Simulation summary

Within DFT (r2SCAN), a Ga atom (bonded to 4 O; 3.87 Å from the defect) at interstitial H (charge +1; as a hydroxyl; nearest metals Ga at 2.3 Å, Ga at 2.7 Å, Zn at 2.7 Å, In at 2.8 Å and Zn at 3.0 Å) in amorphous InGaZnO4 (cooled at 270 K/ps) (remark: such values missed their lab check; a learned potential made the glass) is found to have a quadrupole coupling C_Q of ⁷¹Ga of -13.6 MHz and a field-gradient asymmetry η of 0.88.